We ran HSE on NaAgLu₂Te₄ (No. 160) and found that its formation energy per atom is -1.3 eV atom⁻¹.
When Ce₂Mn₂Co₁₅ (No. 166) is calculated with r²SCAN, the formation energy per atom is -0.1 eV atom⁻¹.
We ran HSE on NaLiSiF₆ (No. 149) and found that its formation energy per atom is -3.3 eV atom⁻¹.
When Sc₄NiC₂O (No. 51) (no spin) is calculated with r²SCAN, the formation energy per atom is -1.3 eV atom⁻¹.
When Na₃EuCl₆ (No. 148) is calculated with r²SCAN, the formation energy per atom is -2.2 eV atom⁻¹.
When Ni₃Be₄ (No. 148) is calculated with r²SCAN, the formation energy per atom is -0.4 eV atom⁻¹.
When MnNiSn₄ (No. 140) is calculated with r²SCAN+rVV10, the formation energy per atom is 0.0 eV atom⁻¹.
When spinel CuCr₂Se₄ is calculated with GGA-PBE, the formation energy per atom is -0.5 eV atom⁻¹.